Simulation summary

We ran PBEsol ΔSCF on r²SCAN+rVV10 geometries on an F atom (bonded to O of the surface) of reacted F2 (split into F (on Si) and FHO (with OH from the slab, with no bond to the surface)) on amorphous SiO<sub>2</sub> bearing 4.1 OH groups per square nanometer (surface coverage 0.69 nm⁻²) (remark: not checked against measurements; one small patch, and a learned potential made the glass; the surface is metastable, as it has a lower form; other products may be lower; less sure, as electrons probably drifted into a level that the hole pulls down) and found that its F 1s binding energy shift relative to F bonded to F in gas-phase F<sub>2</sub> is -4.25 eV.

We ran r2SCAN meta-GGA on an O atom (bonded to 1 In and 2 Ga; to 2 In and 2 Ga without the defect; 2.47 Å from the defect) at an O vacancy holding two H (charge 0; as two H on metals; the missing O was bonded to 1 In and 2 Ga; nearest metals Ga at 1.8 Å, In at 2.1 Å, Ga at 2.9 Å, Ga at 3.0 Å and Ga at 3.3 Å) in In-Ga-O in the amorphous phase (In:Ga at. ratio 1:1) (remark: not checked against measurements; a learned potential made the glass; includes a lasting rearrangement of the glass; with the core hole its sign may differ) and found that its initial-state ΔBE(O 1s) vs. the O mean in the defect-free film is -0.04 eV and its O 1s binding energy shift in the initial-state approximation, relative to the same atom without the defect is -0.18 eV.

We ran HSE06 (partly with r²SCAN force constants) + T-matrix and Boltzmann transport on the H interstitial in gallium phosphide (q = -1, n<sub>def</sub> = 1 × 10²⁰ cm⁻³, no scattering by free carriers) (remark: the same calculation in r2SCAN missed its lab check on dopants that give free carriers; the defect's scattering is probably a little low) and found that its avg. phonon-defect scattering rate (ΔIFC only, f = 0.5 THz) is 0.014 ns⁻¹, its avg. phonon-defect scattering rate (ΔIFC only, f = 1 THz) is 0.30 ns⁻¹, its avg. phonon-defect scattering rate (ΔIFC only, f = 1.5 THz) is 4.3 ns⁻¹, its avg. phonon-defect scattering rate (ΔIFC only, f = 2 THz) is 180 ns⁻¹ and its avg. phonon-defect scattering rate (ΔIFC only, f = 3 THz) is 55 ns⁻¹.

When AgAuZn<sub>2</sub> (Fm-3m, cubic) ((001) single crystal, transport along [110], fully diffuse surface scattering (p = 0)) is calculated with r²SCAN + a Boltzmann size-effect model (remark: not checked against measurements; its bulk resistivity comes from a calculation that missed its lab check), the 295 K resistivity of a square nanowire, 5 nm × 5 nm cross-section is 24.6 micro-ohm cm, the 295 K resistivity of a square nanowire, 10 nm × 10 nm cross-section is 15.3 micro-ohm cm and the 295 K resistivity of a square nanowire, 20 nm × 20 nm cross-section is 10.7 micro-ohm cm.

We ran PBEsol on r²SCAN+rVV10 geometries on a free-standing (100) film of 6 cation layers cut from polar orthorhombic (Pca21) Hf0.5Zr0.5O2 (polar axis c, Hf and Zr in alternate planes, 1×2 cell, bare, doped with 2 Gd for Hf and 1 O vacancy per 51 Å² cell, dopants in the second cation layer at the face with the lower vacuum level before doping) (remark: the same calculation in r2SCAN+rVV10 missed its lab check; the doped film is only metastable; the doped film is only metastable with the dopants in the middle) and found that its dopant segregation energy ΔE<sub>seg</sub> from the slab centre (negative when favoured) is -0.076 eV per Gd.

We ran rev-vdW-DF2 on r²SCAN+rVV10 geometries on the reaction P=O + NH3 → P(NH2)-OH of one molecule with one P=O bond in phosphosilicate glass (PSG) with P:Si = 1:8 (Si<sub>32</sub>P<sub>4</sub>O<sub>74</sub> model) (selected typical bond: 1.46 Å, bonds from target P to O: 1.46, 1.55, 1.57 and 1.57 Å, coordination of the double-bond O: 1 P) (remark: barely checked against measurements; the glass is a bond-switching model; other bonds change too; probably about 0.2 eV too low, to judge by coupled cluster on molecules; includes the molecule's move from another atom, where it may react more easily) and found that its E<sub>act</sub> with respect to the molecule's most favorable state next to the bond is 1.90 eV.

When a near-interface N dangling bond back-bonded to two Si for Si<sub>3</sub>N<sub>4</sub> on polar GaN faces (1.8 Å into the amorphous Si3N4 from interface 2, the N face, (000-1), of GaN against Si3N4, total charge 0, reaction: among the atoms of N• + H2, a step that breaks N-H and N-H and forms N-H) is calculated with HISS + transition-state theory with a kT/h prefactor (remark: one path at one site in one model; a more direct path may be much lower; an end point may not be fully relaxed; more than one step, with one saddle converged; the products have a lower arrangement; not checked against measurements), the zero-point-corrected log10 of the reverse reaction rate in s⁻¹ at 125 °C is 10.6 and the zero-point-corrected log10 of the reverse reaction rate in s⁻¹ at 400 °C is 11.8.

When Ba on Zr's site in ZrO2 (Pca21) (in the growth that favours it most, with chemical potentials relative to the elements of -5.69 eV for Ba and -8.99 eV for Zr) is calculated with r²SCAN with HSE06 band edges + a polaron self-interaction correction (remark: not converged with the cell's size; not checked against measurements), the defect formation energy ΔH<sub>D</sub>,q (q = -1, E<sub>F</sub> = E<sub>V</sub>) is 6.53 eV.

We ran HSE06 hybrid DFT on a vacant Si site near the interface between a pseudomorphic Si<sub>0.75</sub>Ge<sub>0.25</sub> layer and its Si(001) substrate (3.4 Å from interface 1 on the Si<sub>0.75</sub>Ge<sub>0.25</sub> side, site with 4 Si neighbors) (remark: one site in one model; a metastable level; a nearby site is lower; a lower state of another sort isn't counted; this method missed its lab check; includes rebonding) and found that its vertical CTL from q = -1 to q = -2 with respect to the Si<sub>0.75</sub>Ge<sub>0.25</sub> VBM is 0.98 eV, its relaxation energy after the vertical transition from charge -1 to -2 is 0.82 eV, its vertical CTL from q = -2 to q = -1 with respect to the Si<sub>0.75</sub>Ge<sub>0.25</sub> VBM is 0.49 eV and its mass-weighted structural difference between the equilibrium geometries in charge states -1 and -2 is 10.0 amu^½ Å.

When an O atom (bonded to 1 In and 2 Zn; to 2 In and 2 Zn without the defect; 3.61 Å from the defect) at an O vacancy holding two H (charge 0; as two H on metals; the missing O was bonded to 2 In and 1 Ga; nearest metals Ga at 1.7 Å, In at 2.0 Å, In at 2.4 Å, Ga at 3.3 Å and Zn at 3.8 Å) in low-density a-InGaZnO<sub>4</sub> model with ρ = 4.75 g·cm⁻³ is calculated with r2SCAN meta-GGA (remark: such values missed their lab check; a learned potential made the glass), the ¹⁷O NMR quadrupolar coupling parameter C_Q is 4.60 MHz and the quadrupolar asymmetry is 0.47.

We ran LAK on r²SCAN geometries on an O atom (bonded to 1 Ga and 3 Zn at 1.83 to 2.11 Å) in amorphous oxide with a metal composition of In:Ga:Zn = 3:1:2 (defect-free, melt-quenched sample 7) (remark: such values missed their lab check; a learned potential made the glass) and found that its ¹⁷O NMR quadrupolar coupling parameter C_Q is 1.73 MHz.

When the reaction [C4H10O3P]H* + Hf(MeCp)2Me(OMe) → [C4H10O3P]Hf(MeCp)2(OMe)* + CH4 (Hf(MeCp)2Me(OMe) = methoxo(methyl)bis(methylcyclopentadienyl)hafnium) at a full inhibitor layer of butylphosphonic acid (bound by BuPO3H2 → PC4H10O3* + ½ H2; 5.7 per nm²) on clean Ru(0001) (supercell area of 1.57 nm²) is calculated with rev-vdW-DF2//r²SCAN+rVV10 (remark: not checked against measurements; from a constrained structure, not a true saddle; its electronic state is in doubt; the reference layer relaxed to a lower form), the apparent barrier (transition state vs. separated reactants) is 6.39 eV and the transition-state energy relative to the adsorbed state is 6.98 eV.

When SiH<sub>2</sub>Cl<sub>2</sub>(ads) → SiHCl<sub>2</sub>(ads) + H(ads) on the Ni(111) surface is calculated with harmonic transition-state theory on RPBE//rev-vdW-DF2 (remark: it probably has a faster way to split; no saddle, as the path falls straight to the products; a reactant or product has no intact minimum), the base-10 logarithm of the per-site reverse rate constant in s⁻¹ at 300 °C and unit coverages is 8.4.

When the gas-phase reaction [In(OtBu)3]2 → 2 In(OtBu)3 is calculated with ωB97M(2)//PBE0-D3(BJ) (remark: not checked against measurements), the Δ<sub>diss</sub>H(298 K) is 236.1 kJ mol⁻¹.

When the gas-phase reaction Ge(NCO)4 → Ge(NCO)3 + NCO is calculated with a collision-limit estimate on ωB97M-V//PBE0-D3(BJ) (remark: not checked against measurements), the log10 of an upper bound on the high-pressure rate constant in s⁻¹ at 200 °C is -24.3, the log10 of an upper bound on the high-pressure rate constant in s⁻¹ at 300 °C is -16.6 and the log10 of an upper bound on the high-pressure rate constant in s⁻¹ at 400 °C is -11.2.

When Si<sub>0.5</sub>Ge<sub>0.5</sub>(100)-(2×1) with one H per dimer atom, at an adsorbed HF amount of 1.6 nm⁻² (cell area 1.23 nm²) is calculated with r²SCAN+rVV10 (remark: a rebuilt layer, which a real surface needn't reach; one random arrangement of the alloy), the number of broken back bonds per cell is 2.

When the reaction Ti(NH)Cl* → TiNCl* + H* on N/Ti-terminated TiN(100) is calculated with harmonic transition-state theory on optB88-vdW//rev-vdW-DF2 (remark: the same calculation in rev-vdW-DF2 missed its lab check on barriers; the barrier may be too low, as DFT didn't follow the whole path), the log10 k<sub>fwd</sub> (s⁻¹) at 200 °C is 3.1, the log10 k<sub>fwd</sub> (s⁻¹) at 300 °C is 4.8, the log10 k<sub>fwd</sub> (s⁻¹) at 400 °C is 5.9 and the base-10 logarithm of the per-site reverse rate constant in s⁻¹ at 300 °C and unit coverages is 11.8.

When ruthenium ad-atom on a single freestanding sheet of 2H-phase WS<sub>2</sub> is calculated with HSE06 hybrid DFT (remark: a hybrid suits the metal reservoir poorly; not checked against measurements), the ΔH<sub>f</sub> for q = 0 with hcp Ru as the reservoir is 3.60 eV.

When the reaction Ge2H6(g) + H* → GeH3* + GeH4(g) (exchange with a surface group; the molecule's Ge atom gives one of its own H atoms to the leaving group, and takes the surface's) at a surface Si atom on H-covered Si(110) (1.25 nm² cell) is calculated with rev-vdW-DF2//r²SCAN+rVV10 (remark: not checked against measurements; a lower path may exist), the forward reaction barrier from the adsorbed state is 1.35 eV, the apparent activation energy (TS relative to the separated reactants) is 1.11 eV, the E<sub>a</sub>,rev (from adsorbed products) is 1.34 eV and the overall activation energy, largest rise from any state to a later one, with desorption included is 1.35 eV.

We ran scalar-relativistic r²SCAN on the Tc + Rh system (two neutral atoms in free space) (lowest-energy spin-unrestricted solution found) (remark: spin-contaminated, so the true ground state's may differ) and found that its N<sub>α</sub> − N<sub>β</sub> at R = 0.45 Å is 2, its N<sub>α</sub> − N<sub>β</sub> at R = 0.7 Å is 4, its N<sub>α</sub> − N<sub>β</sub> at R = 1.4 Å is 0.00, its N<sub>α</sub> − N<sub>β</sub> at R = 1.5 Å is 0.00, its N<sub>α</sub> − N<sub>β</sub> at R = 1.6 Å is 0.00 and its N<sub>α</sub> − N<sub>β</sub> at R = 2 Å is 4.

When a surface As atom (bonded to 3 Ga, and to Hf of the adsorbate; 0.3 Å below the adsorbate-free surface's top heavy atom) beside the adsorbed product of the step HfCl4 → HfCl3* + Cl* on bare GaAs(110) surface (surface coverage 0.74 nm⁻²) is calculated with HSE06 ΔSCF on r²SCAN+rVV10 geometries (remark: its lab check passed, but had no case like this; the product may have lower forms), the ΔBE(As 3d5/2) vs. the substrate peak is 0.25 eV.

We ran r²SCAN + SOC on NbAu<sub>2</sub> (P6/mmm, hexagonal) (remark: not checked against measurements; the lattice has imaginary phonons at 295 K in one or more functionals) and found that its ballistic conductance per unit area across the (0001) plane is 0.613 ×10¹⁵ S/m², its ballistic conductance per unit area across the (10-10) plane is 0.248 ×10¹⁵ S/m², its ballistic conductance per unit area across the (11-20) plane is 0.255 ×10¹⁵ S/m², its ballistic conductance per unit area across the (10-11) plane is 0.555 ×10¹⁵ S/m² and its ballistic conductance per area, mean over all planes is 0.426 ×10¹⁵ S/m².

When a Si atom (in H9NSi3; bonded to 2 H and N, and to O of the surface) of reacted trisilylamine (rearranged) on bare MgO(100) surface (surface coverage 0.71 nm⁻²) is calculated with r²SCAN on r²SCAN+rVV10 geometries (remark: other products may be lower), the atoms-in-molecules (AIM) charge on Si in the ground state is 2.88 e, the Bader charge on core-ionised Si, counting the hole's positive charge is 2.47 e and the ΔN<sub>Bader</sub> of the adsorbate (core-hole state minus ground state, overestimates charge transfer) is 0.30.

We ran transition-state theory on r²SCAN+rVV10 (no better than guessing on published processes) on the initial uptake of bis(cyclopentadienyl)cobalt after the inhibitor acetylacetone (enol) (100 Pa; a layer with a one-molecule gap in each cell wherever it stays) on clean (111) surface of copper in comparison with amorphous SiO<sub>2</sub> bearing 4.1 OH per square nanometer (precursor pressure of 10 Pa) (remark: this method missed its lab check on sticking probabilities; first steps on ideal surfaces, not a film's selectivity; one patch of a glass that a learned potential made; the slab has a lower form; this approach missed its lab check on selectivity; uptake on Cu(111) is rough) and found that its log10 of the ratio of the uptake rate on Cu(111) to that on SiO<sub>2</sub> at 150 °C is -0.5, its log10 of the ratio of the uptake rate on Cu(111) to that on SiO<sub>2</sub> at 250 °C is -0.8 and its log10 of the ratio of the uptake rate on Cu(111) to that on SiO<sub>2</sub> at 350 °C is -0.8.